Computed values

corundum (alumina), complex formed by a vacancy on the Al sublattice and a Ge-for-Al substitution, spin-3/2 center with charge +1 and roughly C3 symmetry | DFT-HSE06 (remark: a state with opposed spins is lower; the ground state is unsure) | integrated spin density summed over all Al sites -0.04 electrons | integrated spin density summed over all Ge sites 0.00 electrons | integrated spin density summed over all O sites 3.04 electrons